IrPtGe2 (space group Pmc2_1, #26) | DFT-r2SCAN | formation energy: -0.46 eV per atom
VPd6Bi (space group P4/mmm) | DFT-r2SCAN | formation energy: -0.25 eV per atom
CaLa2Mg (space group P4mm, #99) | DFT-r2SCAN | formation energy: -0.03 eV per atom
HgZn2Br6 (space group C2/c, #15) | r²SCAN+rVV10 | formation energy: -0.83 eV per atom
La2Pd2Al3 (space group C2/m) | DFT-r2SCAN | formation energy: -0.78 eV per atom
Mg8RuPd2 (space group Immm, #71) | DFT-r2SCAN | formation energy: -0.29 eV per atom
Cs5BaI6 (space group C2/m, #12) | r²SCAN+rVV10 | formation energy: -1.69 eV per atom
Li2AgPuCl6 (space group R3, #146) | DFT-r2SCAN | formation energy: -1.91 eV per atom
C12H18O5 (space group Pc) | r²SCAN+rVV10 | formation energy: -0.36 eV per atom
Sc8Ru2Pt (space group Imm2, #44) | DFT-r2SCAN | formation energy: -0.54 eV per atom
ZrTi2Ni2Pd2As4 (space group Pm, #6) | DFT-r2SCAN | formation energy: -0.80 eV per atom
BiNiTaO6 (space group P42nm) | r²SCAN+U | formation energy: -1.90 eV per atom
Na2NiCoF6 (space group P2_1/c, #14) | r²SCAN+U | formation energy: -2.62 eV per atom
Sr3Cu2Zn2Bi4 (space group P-3m1, #164) | r²SCAN+rVV10 | formation energy: -0.54 eV per atom
Fe2PaHfO8 (space group I-4m2) | r²SCAN+U | formation energy: -2.68 eV per atom
AgCrSnS3 (space group Cmcm, #63) | DFT-r2SCAN | formation energy: -0.60 eV per atom
LaCoPdGe2 (space group I-4m2, #119) | DFT-r2SCAN | formation energy: -0.71 eV per atom
BaBSe3 (space group C2/m) | r²SCAN+rVV10 | formation energy: -1.01 eV per atom
Y2ZrTe4 (space group C2/m) | r²SCAN+rVV10 | formation energy: -1.43 eV per atom
Cu3Zn3(AsO4)4 (space group P2_1/c, #14) | r²SCAN+U | formation energy: -1.39 eV per atom
CuFeCrS4 (space group P4_122, #91) | DFT-r2SCAN | formation energy: -0.67 eV per atom
MnCmSe3 (space group Cmcm, #63) | DFT-r2SCAN | formation energy: -1.39 eV per atom
Rb2CaVF6 (space group Fm-3m, #225) | r²SCAN+U | formation energy: -3.41 eV per atom
AuTaF6 (space group R-3, #148) | DFT-r2SCAN | formation energy: -2.69 eV per atom